DFT results

β-ZrF4(-111), ligand transfer F* + Hacac → acac* + HF, which hands acac to a top Zr atom (originally bonded to 6 F), 1.80 nm² cell by r2SCAN+rVV10 => d(O–Zr) of the new bond in the product 2.07 Å